DFT results

Sn2SeS (Pm); rev-vdW-DF2; 50th-percentile optical transition energy 2.266 eV; E_mix (ref. SnSe and SnS, both Cmcm) 7.453 meV atom⁻¹
PdNiIn₂Bi(11-20) (P3m1, trigonal), 6.7 Å film; HSE03; theoretical VBM–CBM gap 0.0 eV
Ca5S4Se (C2/m); HSE12s; theoretical lowest direct bandgap 3.760 eV
HfZrC (P3m1); r²SCAN; a-axis lattice constant 3.304 Å; lattice parameter c 5.379 Å